unsupported (110) nanosheet comprising 6 cationic layers of t-HfO2 (P42/nmc), indexed on a 3.6 × 3.6 × 5.2 Å cell, with 2 × (O replaced by 2 F) on each face per 26 Å² cell
functional: r2SCAN+rVV10
remark: not checked against measurements; it may have no barrier to the lower form; only metastable
mean bond length in cation layer 1 (counted from the surface, mean of both faces): 2.086 Å
mean bond length in cation layer 2 (counted from the surface, mean of both faces): 2.128 Å
mean bond length in cation layer 3 (counted from the surface, mean of both faces): 2.144 Å